Simulation summary

Sc3As2S (Immm, orthorhombic) | DFT (r2SCAN) | single-crystal elastic constant C44: 53.1 GPa | single-crystal elastic constant C55: 89.8 GPa | single-crystal elastic constant C66: 54.1 GPa